First-principles data

[PBEsol ΔSCF on r2SCAN+rVV10 geometries] hydrogen-passivated Si(100)-2×1 surface with a single H on every dimer atom, Ga atom (in C2H6Ga; bonded to 2 C, and to Si of the surface) of reacted GaMe3 (split into C2H6Ga (on Si) and CH3 (on Si)), 0.85 nm⁻² coverage (remark: not checked against measurements; other products may be lower): Ga 2p3/2 binding energy shift relative to Ga bonded to 3 C in gas-phase trimethylgallium = -1.24 eV
[PBEsol ΔSCF on r2SCAN+rVV10 geometries] bare NiSi (010) substrate (Pnma axes, b < a, c), Ga atom (bonded to 3 C, and to 2 Ni of the surface) of intact adsorbed GaEt3, 0.89 nm⁻² coverage (remark: not checked against measurements; the thin slab distorts; the surface is metastable, as it has a lower form; partly dissociated, with a bond stretched by over 18%; at best metastable, as a reacted form is lower): core-level Ga 2p3/2 binding-energy shift (relative to Ga bonded to 3 C in gaseous GaEt3, after adding the adsorbate-free surface's work function) = -1.80 eV
[RPBE ΔSCF on r2SCAN+rVV10 geometries] Ir(111)-(2×2)-O (θ = 1/4, fcc sites), Ga atom (bonded to 3 C, and to O of the surface) of intact adsorbed GaEt3, 0.98 nm⁻² coverage (remark: not checked against measurements; at best metastable, as a reacted form is lower): core-level Ga 2p3/2 binding-energy shift (relative to Ga bonded to 3 C in gaseous GaEt3, after adding the adsorbate-free surface's work function) = -1.60 eV
[PBEsol ΔSCF on r2SCAN+rVV10 geometries] bare amorphous InGaZnO4, surface Ga atom (bonded to 4 O, and to S of the adsorbate; 1.7 Å below the adsorbate-free surface's top heavy atom) beside intact adsorbed H2S, coverage 0.86 per nm² (remark: its lab check passed, but had no case like this; one small patch, and a learned potential made the glass; at best metastable, as a reacted form is lower): Ga 2p3/2 binding energy shift relative to the substrate peak = -0.12 eV